Calculated properties

Q: What does PBEsol give for ordered Hf0.25Ti0.75O2 (space group Cmmm, No. 65) (-1.5% biaxial strain in the (100) plane) (remark: doubtful)?
A: The mean electron mass is 0.82 electron masses.

Task: estimate the PBE result for B4N3P (space group Cm, No. 8) (+1.5% biaxial strain in the (001) plane, other dimensions held).
Answer: mean electron mass 0.44 electron masses

Q: What does PBEsol give for scandium arsenate (space group I-4, No. 82) (remark: doubtful)?
A: The mean electron mass is 1.11 electron masses.

Q: What does r2SCAN give for Sr2GeMnO6 (space group P-3m1, No. 164) (at 6 GPa) (remark: not the ground state)?
A: The mean electron mass is 2.13 electron masses.

Q: What does PBEsol give for Al6Sb5Bi (space group P-4m2, No. 115)?
A: The mean electron mass is 0.06 electron masses.

Q: What does r2SCAN give for YScTaNbO8 (space group P2, No. 3) (-3.6% uniaxial strain along [001], other dimensions held)?
A: The mean electron mass is 2.28 electron masses.

Task: estimate the PBEsol+D3(BJ) result for LiCuCl2 (space group P4/mmm, No. 123) (remark: doubtful).
Answer: mean electron mass 0.29 electron masses

Task: estimate the PBE result for CdZnSSe (space group P3m1) (+1.5% biaxial strain in the (11-20) plane).
Answer: mean electron mass 0.09 electron masses

Task: estimate the PW91 result for LuYGa2O6 (space group P4/mmm).
Answer: mean electron mass 0.50 electron masses

Q: What does LDA give for MgZnSe2 (space group R3m)?
A: The mean electron mass is 0.13 electron masses.

Task: estimate the LDA result for InAlP2 (space group P3m1).
Answer: mean electron mass 0.34 electron masses

Task: estimate the r2SCAN result for CdZn5S6 (space group P3m1, No. 156).
Answer: mean electron mass 0.20 electron masses

Q: What does PBE give for aluminum tantalate (space group Pbcn, No. 60)?
A: The mean electron mass is 0.91 electron masses.

Task: estimate the SCAN result for AgReS4 (space group I4_1/amd, No. 141).
Answer: mean electron mass 2.61 electron masses

Task: estimate the mBJ result for magnesium tin nitride (space group P3m1, No. 156).
Answer: mean electron mass 0.17 electron masses

Q: What does PBEsol give for lithium orthoniobate (space group Pnma, No. 62) (on the lattice of Li3VO4) (remark: doubtful)?
A: The mean electron mass is 1.09 electron masses.

Task: estimate the LDA result for In6P5As (space group Pmm2, No. 25).
Answer: mean electron mass 0.03 electron masses

Task: estimate the PBE result for zincblende cadmium sulfide (space group F-43m, No. 216) (-3% biaxial strain in the (111) plane).
Answer: mean electron mass 0.12 electron masses
Experimentally, unstrained CdS (P63mc) has an electron mass of 0.2 m_e (at Γ).

Task: estimate the r²SCAN+D3(BJ) result for InGa2Al2As5 (space group Cm).
Answer: mean electron mass 0.08 electron masses

Task: estimate the r2SCAN result for CdMgZn2Se2Te2 (space group Cmm2, No. 35).
Answer: mean electron mass 0.14 electron masses

Q: What does r2SCAN give for Y2Zr2O7 (space group Fd-3m) (-1.6% biaxial strain in the (001) plane)?
A: The mean electron mass is 0.76 electron masses.

Q: What does LDA give for ScYO3 (space group R32, No. 155)?
A: The mean electron mass is 2.17 electron masses.

Q: What does vdW-DF-cx give for Sn3SiO8 (space group R-3) (+3% uniaxial strain along [11-20], other dimensions held)?
A: The mean electron mass is 0.11 electron masses.

Task: estimate the PBE result for BaPbZr2O6 (space group Pmm2, No. 25) (+1% biaxial strain in the (001) plane) (remark: doubtful).
Answer: mean electron mass 0.72 electron masses

Q: What does r2SCAN give for wurtzite MgTe (space group P63mc) (-1% biaxial strain in the (0001) plane)?
A: The mean electron mass is 0.20 electron masses.

Q: What does PBE give for Sr2HfTiO6 (space group I4/m, No. 87) (remark: doubtful)?
A: The mean electron mass is 0.79 electron masses.

Task: estimate the PBEsol result for MgIn2HfO6 (space group P-3m1, No. 164).
Answer: mean electron mass 0.29 electron masses

Q: What does GLLB-SC give for SiC3 (space group Imm2, No. 44) (+3% uniaxial strain along [100])?
A: The mean electron mass is 0.44 electron masses.

Q: What does GLLB-SC give for HfTiO4 (space group P21/m) (at 6 GPa) (remark: doubtful)?
A: The mean electron mass is 4.30 electron masses.

Q: What does PBE give for tantalum pentoxide (space group Pmmn, No. 59) (+0.5% biaxial strain in the (100) plane)?
A: The mean electron mass is 0.45 electron masses.

Q: What does PBE give for Ge4S2SeTe (space group Pm, No. 6) (-1% biaxial strain in the (001) plane) (remark: doubtful)?
A: The mean electron mass is 0.27 electron masses.

Q: What does r2SCAN give for Cd2InAlO5 (space group P63/mmc)?
A: The mean electron mass is 0.23 electron masses.